DFT results

dizirconium silicide (space group No. 140), substitutional scandium impurity at the zirconium site, 1-in-16 replacement
functional: DFT (LDA)
remark: doubtful: it includes the strain energy of another functional's geometry
substitution energy: 0.40 eV

Cd₆Se₅Te (space group No. 1), neutral missing cadmium atom (site 6 of 6), 24-atom host supercell
functional: MS2
remark: doubtful: the moment doesn't fit the electron count, so bands are partly filled on this k-mesh
net spin moment of the cell: 1.556 μB
largest spin moment on one atom: 0.215 μB

ordered SnSe₁.₂₅S₀.₇₅ (space group No. 1)
functional: DFT (LDA)
hole mass (harmonic mean over directions): 0.362 m_e
energy of mixing from SnS2 and SnSe2 in the I-42d structure: 3.717 meV/atom

ferroelectric lithium niobate(112̄0) surface (space group No. 161), 10.1 Å thick film
functional: DFT-r2SCAN
ionization energy: 7.26 eV